Simulation summary

compound, space group, case, method, remark, result
wurtzite AlN, P63mc, "C on N's site next to Hf on Al's site, charge -1, spin 1/2, about Cs symmetry, nucleus: Al with 4 N at 1.85 to 1.90 Å, 5.32 Å from the atom with the most spin, mean of 2 alike", HSE06, the isotropic part lacks core polarization, isotropic ²⁷Al HFCC 23.8 MHz; ²⁷Al dipolar hyperfine coupling b (A∥ = a_iso + 2b) 1.04 MHz
the transition state of the gas-phase ligand exchange Co(tmeda)Cl2 + SiH2I2 → Co(tmeda)ClI + SiH2ClI, -, quartet path; tmeda: tetramethylethylenediamine, ωB97X-D3(BJ), -, length of the breaking Co–Cl bond 2.48 Å; Mayer bond order for the Co-Cl bond being cleaved 0.40; length of the breaking Si–I bond 2.69 Å; Mayer bond order for the Si-I bond being cleaved 0.69; r(Co–I) for the bond being formed 2.65 Å; Mayer bond index for the forming Co-I bond 0.60
(0001)-oriented α-quartz (SiO₂) with 9.7 × 10¹⁴ geminal surface hydroxyls per cm², -, "etch step (*O)2SiF2 + HCl(g) + H2O(g) → (*O)SiClF2 + *OH + H2O(g) (HCl breaking the Si-O back bond, with H2O as the proton's relay), 1.44 nm² cell", transition-state theory on HSE06-D3(BJ)//r²SCAN+rVV10 with a ωB97M-V cluster correction, r2SCAN+rVV10 missed its lab check on barriers; a higher saddle may lie on the way; a proton is already shared or passed in the adsorbed state; the products lie above the transition state; the saddle covers only a later part of the step, log base 10 of the per-second reaction rate constant of the adsorbed species at 25 °C -16.7; log base 10 of the per-second reaction rate constant of the adsorbed species at 250 °C -4.3; log base 10 of the per-second reaction rate constant of the adsorbed species at 600 °C 2.3
amorphous Ga-Zn-O with Ga:Zn = 1:5, -, "Ga atom (bonded to 4 O; 3.31 Å from the defect) at interstitial H (charge -1; as H on metal; nearest metals Zn at 1.6 Å, Zn at 1.8 Å, Zn at 3.1 Å, Zn at 3.2 Å and Ga at 3.3 Å)", HSE06 on r²SCAN geometries, "such values missed their lab check; a learned potential made the glass; usually not the lowest form at this charge; the sign means little, as η is near 1", nuclear quadrupole coupling constant C_Q of ⁷¹Ga 19.5 MHz
gas-phase intermediate of the ligand exchange NbBr₅ + Al(N(CH₃)₂)3 → Nb(N(CH₃)₂)Br₄ + Al(N(CH₃)₂)2Br, -, "singlet, with both the old and the new bonds", ωB97X-D3(BJ), -, r_Al–Br (bond formed during the reaction) 2.42 Å; Mayer bond index of the Al-Br bond that the reaction creates 0.59
cristobalite-like germanium diselenide, I-42d, scandium substituting for germanium, HSE06, not checked against measurements, maximum stable charge state 1 e; lowest stable net charge -1 e
amorphous Ga-Zn-O with Ga:Zn = 1:1, -, "Ga atom (bonded to 4 O; 2.45 Å from the defect) at interstitial H (charge +1; as a hydroxyl; nearest metals Ga at 2.4 Å, Zn at 2.5 Å, Ga at 2.6 Å, Zn at 3.1 Å and Zn at 3.1 Å)", LAK on r²SCAN geometries, such values missed their lab check; a learned potential made the glass; includes a lasting rearrangement of the glass, nuclear quadrupole coupling constant C_Q of ⁷¹Ga 14.2 MHz
gas-phase ligand exchange between IrCl(CO)₃ and SiH₂Cl₂ to form IrH(CO)₃ and SiHCl₃, -, -, PBE0-D3(BJ)//ωB97X-D3(BJ), not checked against measurements, relative enthalpy ΔH of the singlet TS in step 1 of 2 at 298 K (separated reactants as zero) 8.3 kJ mol⁻¹
Si2N2O, Cmc21, "Pd migration by the interstitial mechanism, path: the lowest for long-range travel along one line, charge 0", DD-r²SCAN, not checked against measurements, "migration barrier 0.46 eV; migration volume (positive if pressure raises the barrier) 4.2 Å³; strain derivative of the migration barrier for biaxial strain in the (001) plane (tensile positive) -97 meV/%; change in migration barrier per unit tensile strain, uniaxial stress along [100] -13 meV/%"
shorted ferroelectric capacitor with P4mm KNbO₃(001) meeting the terminal Ir plane of IrAl(001) at both interfaces, -, "16 cation planes thick, ending in NbO2 below and KO above, CsCl-type IrAl strained to fit the film, abrupt single-domain model, polarized toward the top interface, reached by spontaneous reversal from the opposite polarity, planes counted from the interface that the polarization points away from", r²SCAN+rVV10, not checked against measurements; the electrode is strained by up to 6.1%, out-of-plane polar shift between the cation and anion sublattices at cation layer 13 0.14 Å; out-of-plane polar shift between the cation and anion sublattices at cation layer 14 0.06 Å; out-of-plane polar shift between the cation and anion sublattices at cation layer 15 0.16 Å; out-of-plane polar shift between the cation and anion sublattices at cation layer 16 -0.26 Å
V_O+F near the SiO₂/relaxed Si₀.₂₅Ge₀.₇₅(001) interface, -, 0.0 Å into the amorphous SiO2 from interface 1, r2SCAN, one site in one model; its depth differs with its charge; not checked against measurements, "F binding energy, interstitial reference 8.6 Å into the Si₀.₂₅Ge₀.₇₅ (positive = bound), EF at the Si₀.₂₅Ge₀.₇₅ midgap 1.01 eV; F trapping energy relative to the F interstitial 8.6 Å into Si₀.₂₅Ge₀.₇₅ (positive = bound), EF = EC of Si₀.₂₅Ge₀.₇₅ 1.01 eV"
short-circuited Rh(111)/Hf₀.₅Zr₀.₅O₂(111)/Rh(111) capacitor with the film in the ferroelectric Pca2_1 phase, -, "6 cation planes thick, ordered alloy, fcc Rh strained to fit the film, abrupt single-domain model, polarization counted from cubic fluorite, with 1 O added for each outermost cation at its top interface, polarized toward the top interface, planes counted from the interface that the polarization points away from", r²SCAN+rVV10, not checked against measurements, out-of-plane polar shift between the cation and anion sublattices at cation layer 1 0.17 Å; out-of-plane polar shift between the cation and anion sublattices at cation layer 2 0.21 Å; out-of-plane polar shift between the cation and anion sublattices at cation layer 3 0.20 Å; out-of-plane polar shift between the cation and anion sublattices at cation layer 4 0.20 Å; out-of-plane polar shift between the cation and anion sublattices at cation layer 5 0.20 Å; out-of-plane polar shift between the cation and anion sublattices at cation layer 6 0.21 Å